Computed values

trigonal W2MoTaSe8 in P3m1, at 4 GPa by LDA => density of states within about 0.4 eV of the Fermi level 0.200 states/eV per atom